LiBaTmCl6 (P-31c) was studied in r²SCAN+rVV10 shifted to the HSE06 gap, where its long-wavelength refractive index equals 1.69, its ion-clamped dielectric constant equals 2.87, its refractive index at a wavelength of 589 nm equals 1.72, its static electronic birefringence equals 0.000, its birefringence at a wavelength of 589 nm equals 0.000 and its V-number equals 45.

Cs2EuAt4 (I4/mmm) was studied in r²SCAN+rVV10, where its ⟨V_Bader⟩(Cs) equals 45.1 Å³, its ⟨V_Bader⟩(Eu) equals 21.7 Å³ and its ⟨V_Bader⟩(At) equals 64.4 Å³.

Zr2FeIr3Si4 (P-4m2) was studied in DFT-r2SCAN, where its n(Zr 4d) per atom summed over filled states equals 3.0, its centre of gravity of the occupied Zr 4d states with respect to the Fermi energy equals -2.38 eV, its n(Fe 3d) per atom summed over filled states equals 6.9, its centre of gravity of the occupied Fe 3d states with respect to the Fermi energy equals -2.07 eV, its n(Ir 5d) per atom summed over filled states equals 8.1 and its centre of gravity of the occupied Ir 5d states with respect to the Fermi energy equals -3.73 eV.

Within DFT-r2SCAN, Sr2ZnGeN (P2_1/m) is found to have a mean net atomic charge of Sr from Bader analysis of 1.41 e, a mean net atomic charge of Zn from Bader analysis of 0.15 e, a mean net atomic charge of Ge from Bader analysis of -1.19 e and a mean net atomic charge of N from Bader analysis of -1.79 e.

La3IrSb (Pnma) was studied in r²SCAN+rVV10, where its nearest-neighbour bond length d(La–Ir) equals 2.85 Å and its nearest-neighbour bond length d(La–Sb) equals 3.23 Å.

Cr2CoNi (Pmmm) was studied in DFT-r2SCAN, where its real dielectric function ε_1(633 nm) equals 17 and its imaginary dielectric function ε_2(633 nm) equals 31.

C8H24Cl2CuN4O8 (P-1) was studied in r²SCAN+rVV10, where its electric field gradient (EFG) V_zz at copper nuclei equals 5.30 ×10²¹ V/m², its (V_xx − V_yy)/V_zz at the Cu site equals 0.75, its modulus of the copper nuclear quadrupole coupling e²Qq/h equals 28.2 MHz, its highest NQR transition frequency for Cu equals 15.4 MHz, its electric field gradient (EFG) V_zz at chlorine nuclei equals 0.52 ×10²¹ V/m² and its (V_xx − V_yy)/V_zz at the Cl site equals 1.

Ag3ZnGa3 (P6_3/m) was studied in DFT-r2SCAN, where its interband contribution to ε_2 at 0.5 eV equals 167, its interband contribution to ε_2 at 0.75 eV equals 89, its interband contribution to ε_2 at 1 eV equals 77, its interband contribution to ε_2 at 1.25 eV equals 70, its interband contribution to ε_2 at 1.5 eV equals 46 and its interband contribution to ε_2 at 2 eV equals 25.

Ni3PtN (Pm-3m) was studied in DFT-r2SCAN, where its ⟨V_Bader⟩(Ni) equals 9.2 Å³, its ⟨V_Bader⟩(Pt) equals 18.4 Å³ and its ⟨V_Bader⟩(N) equals 7.6 Å³.

Within DFT-HSE06, Na3Tm3TeSe8 (R-3m) (remark: 4f levels left out) is found to have a calculated smallest direct band-gap energy E_g,dir of 2.20 eV, a calculated band gap with SOC of 1.93 eV and a calculated E_g^dir (with SOC) of 2.13 eV.

Antimony-121 Mössbauer spectra of Y2IrSb (Amm2) was studied in DFT-r2SCAN, where its Sb Mössbauer isomer shift with respect to InSb equals 1.84 mm/s, its e²qQ for Sb equals 4.61 mm/s, its electric field gradient (EFG) V_zz at antimony nuclei equals -10.5 ×10²¹ V/m² and its (V_xx − V_yy)/V_zz at the Sb site equals 0.13.

K2Re3S6 (C2/c) was studied in r²SCAN shifted to the HSE06 gap, where its long-wavelength refractive index equals 2.77, its ion-clamped dielectric constant equals 7.68, its refractive index at a wavelength of 589 nm equals 3.08, its static electronic birefringence equals 0.081, its birefringence at a wavelength of 589 nm equals 0.158 and its direct-transition absorption onset at α = 1 × 10⁴ cm⁻¹ equals 2.50 eV.